Computed values

LaYRh6Sn4 (space group #191) by vdW-DF2 -> formation energy -0.42 eV per atom
Hg2Cd3S4Se (space group #160) by GGA-PBEsol -> formation energy -0.43 eV per atom